DFT results

crystal  symmetry  method  result
Al4BP5  R3m, No. 160  GFN1-xTB (tight binding)  volume 19.6 Å³/atom
Ga2Ir3Sr  P6/mmm, No. 191  DFT-PBEsol  cell length a 5.554 Å; unit cell dimension c 3.916 Å; density ρ 12.76 g/cm3; nearest-neighbor distance averaged over all atoms 2.643 Å
TiSi2C3  Imm2, No. 44  DFT-r2SCAN  volume 11.2 Å³/atom
RhRuZr2  Fm-3m, No. 225  WC  DOS within ~0.2 eV of E_F 0.772 states/eV per atom; mean Fermi velocity ⟨v_F⟩ 3.846 10⁵ m/s